{"compound": "Mg2Cd6S3Se5", "space_group": "Cm", "system": "+2% biaxial strain in the (001) plane", "method": "r2SCAN", "conduction-band effective mass [m_0]": 0.15}
{"compound": "PbSi3C2Ge2", "space_group": "Cm", "method": "GFN1-xTB (tight binding)", "N(E) within ~0.2 eV of EF [states/eV per atom]": 0.168}
{"compound": "Ni3AgIn6", "space_group": "P3m1", "method": "PBEsol", "a [Å]": 4.436, "c [Å]": 10.76, "density ρ [g/cm3]": 8.809, "mean distance to the closest neighbouring atom [Å]": 2.622, "d_min(Ag–first shell) [Å]": 2.797, "distance from silver to the furthest atom in its first coordination sphere [Å]": 3.008}
{"compound": "FeCoPd", "space_group": "Pmm2", "system": "on the lattice of FeCoNi", "method": "PBEsol", "total magnetic moment per atom [μB/atom]": 1.54}
{"compound": "La2TiO5", "space_group": "Pnma", "system": "+2.4% uniaxial strain along [100]", "method": "r2SCAN", "strain-induced change in total energy [meV per atom]": 3.132, "stress along the uniaxial loading direction (positive for tension) [GPa]": 2.900}
{"compound": "cesium bromide", "space_group": "Pm-3m", "system": "on the lattice of CsCl", "method": "PBEsol", "B0 [GPa]": 29, "lab value": "unstrained CsBr (Pm-3m): bulk modulus = 15.6 GPa (adiabatic)"}
{"compound": "Cu6SeS5", "space_group": "P3m1", "method": "PBE", "N(E) within ~0.4 eV of EF [states/eV per atom]": 0.335}
{"compound": "vacancy-ordered double perovskite Cs2TeCl6", "space_group": "Fm-3m", "system": "+2% biaxial strain in the (001) plane, other dimensions held", "method": "GLLB-SC", "conduction-band effective mass [m_0]": 0.88}